With r2SCAN, we obtain for the H-Ca pair ($\mathrm{H_{i}}$–$\mathrm{Ca_{Zr}}$) in baddeleyite (zirconium(IV) oxide) (charge -1, atom: O with 1 H at 0.99 Å, 2 Zr at 2.11 to 2.25 Å and 1 Ca at 2.31 Å, 1.0 Å from the defect) a Bader charge of O (ground state) of -1.37 e and a change in the Bader charge of O (from the perfect crystal) of -0.07 e.
With r2SCAN on r2SCAN+rVV10 geometries, we obtain for a surface O atom (bonded to 2 Al, and to Al of the adsorbate; accepting an H bond from O; level with the adsorbate-free surface's top heavy atom) beside the adsorbed product of the step O-AlMe2* → O-Al(CH2)* + CH4 (earlier: AlMe3 monomer binds at O-H and loses Me as CH4) on hydroxylated α-Al$_{2}$O$_{3}$ (0001) facet with bridge-bonded OH at a surface concentration of 15.3/nm² (surface coverage 0.73 nm⁻²) (remark: the product may have lower forms) a Bader charge of O (ground state) of -1.66 e and a Bader charge of O (with the core hole, counting its charge) of -0.95 e.
Calculations on an O atom (in O3; bonded to 2 O) of reacted O3 (turned into ClO3 (with Cl from the slab, on Si)) on chlorine-terminated (101) surface of α-cristobalite SiO$_{2}$ with 4.9 Cl atoms/nm² (surface coverage 0.61 nm⁻²) with r2SCAN on r2SCAN+rVV10 geometries (remark: other products may be lower; less sure, as electrons probably drifted into a level that the hole pulls down) yield a Bader charge of O (with the core hole, counting its charge) of 0.05 e and an adsorbate's gain of Bader electrons with the core hole (which overstates the charge transfer) of 0.54.
With r2SCAN on r2SCAN+rVV10 geometries, we obtain for a surface O atom (bonded to Hf, and to Zn of the adsorbate; 0.1 Å above the adsorbate-free surface's top heavy atom) beside the adsorbed product of the step O-H* + O-ZnEt* → (O)2Zn* + C2H6 (earlier: ZnEt2 binds at O-H and loses Et as C2H6) on hydroxylated monoclinic HfO2(-111), with 2.3 terminal OH and 2.3 bridging OH per nm² (coverage 0.76 per nm²) (remark: the product may have lower forms) a Bader charge of O (ground state) of -1.16 e and a Bader charge of O (with the core hole, counting its charge) of -0.70 e.
With r2SCAN on r2SCAN+rVV10 geometries, we obtain for a surface O atom (bonded to 2 Ga, and to Ga of the adsorbate; 0.1 Å below the adsorbate-free surface's top heavy atom) beside reacted GaEt3 (split into C4H10Ga (on O) and C2H5 (on Ga)) on β-Ga$_{2}$O$_{3}$ (010) surface without adsorbates (surface coverage 0.73 nm⁻²) (remark: the surface is metastable, as it has a lower form; other products may be lower) a Bader charge of O (ground state) of -1.30 e and a Bader charge of O (with the core hole, counting its charge) of -0.79 e.
Calculations on a surface O atom (bonded to 3 La, and to C of the adsorbate; 0.3 Å below the adsorbate-free surface's top heavy atom) beside intact adsorbed acetylacetone (enol) on hydroxylated hexagonal La$_{2}$O$_{3}$(0001) surface at a coverage of 10.0 OH nm⁻² (surface coverage 0.83 nm⁻²) with r2SCAN on r2SCAN+rVV10 geometries (remark: one of several forms of this termination; the surface is metastable, as it has a lower form; at best metastable, as a reacted form is lower; a bond of the surface opens; a little less sure, as it converged slowly) yield a Bader charge of O (with the core hole, counting its charge) of -0.77 e.
Calculations on a surface O atom (bonded to 3 Mg, and to B of the adsorbate; 0.3 Å above the adsorbate-free surface's top heavy atom) beside intact adsorbed BCl3 on hydroxylated MgO(111) substrate with 13.1 × 10¹⁴ bridging OH groups/cm² (surface coverage 1.09 nm⁻²) with r2SCAN on r2SCAN+rVV10 geometries (remark: a bond of the surface opens) yield a Bader charge of O (ground state) of -1.63 e and a Bader charge of O (with the core hole, counting its charge) of -0.93 e.
With r2SCAN on r2SCAN+rVV10 geometries, we obtain for a surface O atom (bonded to 3 In, and to Hf of the adsorbate; 0.7 Å below the adsorbate-free surface's top heavy atom; one of 2 alike) beside reacted HfCl4 (split into Cl3Hf (on In and O) and Cl (on In)) on hydroxylated bixbyite In2O3(111), with 3.4 bridging OH per nm² (coverage 0.56 per nm²) (remark: other products may be lower) a Bader charge of O (ground state) of -1.30 e, a Bader charge of O (with the core hole, counting its charge) of -0.83 e and a range of the initial-state O 1s shifts over the like atoms (highest less lowest) of 0.06 eV.
Calculations on the Y-Al pair ($\mathrm{Y_{Zr}}$–$\mathrm{Al_{Zr}}$) in hafnium zirconate in Pc, monoclinic (polar orthorhombic phase, Hf and Zr in alternate (001) planes, charge 0, atom: O with 1 O at 1.50 Å, 1 Al at 1.88 Å and 1 Hf at 2.31 Å, 1.9 Å from the defect) with r2SCAN yield a Bader charge of O (ground state) of -0.79 e and a change in the Bader charge of O (from the perfect crystal) of 0.53 e.